Calculated properties

We ran perturbation theory (r2SCAN) on NaLuSe2 [R-3m, #166] and found that its ε_inf specified in the AMSET settings is 5.5.